Computed values

We ran r2SCAN on Au9BaCu2 in No. 141 and found that its mean ε2 over 800–2500 nm (interband only, no Drude term) is 53.

When Ca2Cu4Ge3Mg in No. 115 is calculated with r2SCAN, the mean ε2 over 800–2500 nm (interband only, no Drude term) is 27.

When CrMoNb2 in No. 123 is calculated with r2SCAN, the mean ε2 over 800–2500 nm (interband only, no Drude term) is 50.

When Ta5FeRu4 in P4/mmm is calculated with r2SCAN, the mean ε2 over 800–2500 nm (interband only, no Drude term) is 44.

When Nb2Pd9Zn in No. 123 is calculated with r2SCAN, the mean ε2 over 800–2500 nm (interband only, no Drude term) is 40.

When ordered SrZnSn0.5Si0.5 in No. 187 is calculated with r2SCAN, the mean ε2 over 800–2500 nm (interband only, no Drude term) is 10.

We ran r2SCAN on HfP2Rh2 in No. 164 and found that its mean ε2 over 800–2500 nm (interband only, no Drude term) is 26.

When PtZr in No. 62 is calculated with r2SCAN, the mean ε2 over 800–2500 nm (interband only, no Drude term) is 30.

When CTlZr2 MAX phase is calculated with r2SCAN, the mean ε2 over 800–2500 nm (interband only, no Drude term) is 24.

When Nb6FeAl2 in P-62m is calculated with r2SCAN, the mean ε2 over 800–2500 nm (interband only, no Drude term) is 43.

We ran r2SCAN on CoNi2Pt in No. 119 and found that its mean ε2 over 800–2500 nm (interband only, no Drude term) is 44.

When CuGa2Ir2ZnZr3 in No. 38 is calculated with r2SCAN, the mean ε2 over 800–2500 nm (interband only, no Drude term) is 35.

We ran r2SCAN on Zr2PtAl2 in P4/mbm and found that its mean ε2 over 800–2500 nm (interband only, no Drude term) is 24.

We ran r2SCAN on Sc3OsC4 in Immm and found that its mean ε2 over 800–2500 nm (interband only, no Drude term) is 9.3.

When Y3PdPt2InSn2 in Amm2 is calculated with r2SCAN, the mean ε2 over 800–2500 nm (interband only, no Drude term) is 20.

When ordered IrIn0.5Al0.5 in No. 123 is calculated with r2SCAN, the mean ε2 over 800–2500 nm (interband only, no Drude term) is 18.